Simulation summary

Task: estimate the revPBE result for tetragonal Co1 Fe6 Mn1 (I4/mmm, No. 139) (remark: doubtful: it includes the strain energy of another functional's geometry).
Answer: energy relative to the P4/mmm order with 0% unlike pairs 9.540 meV/atom